DFT results

Calculations on wurtzite AlN with Mg on 25% of the cation sites and Hf on 25% of the cation sites, with the dopants filling whole columns along c (stress-free, Al24Mg12Hf12N48 cell) with r2SCAN meta-GGA (remark: not checked against measurements) yield a lattice parameter a of 3.326 angstrom and a unit-cell dimension along the c axis of 4.973 angstrom.